Simulation summary

Q: What does DFT-r2SCAN give for AuSi3Sr (I4mm)?
A: The near-Fermi-level density of states (DOS, window half-width ≈ 0.2 eV) is 0.229 states/eV per atom, the directionally averaged bare plasma frequency is 5.066 eV, the in-plane Drude plasma frequency is 5.966 eV, the bulk resistivity × MFP, directional mean is 18.95 10⁻¹⁶ Ω m², the basal-plane resistivity scaling figure of merit (ρ_0λ) is 14.14 10⁻¹⁶ Ω m² and the ρ_0λ along c is 59.27 10⁻¹⁶ Ω m².

Q: What does SOGGA give for GeN2Na2 (I4/mmm) (+1.5% biaxial strain in the (100) plane, other dimensions held) (remark: without LO-TO splitting)?
A: The highest phonon wavenumber at q = 0 (without LO–TO splitting) is 941 cm-1.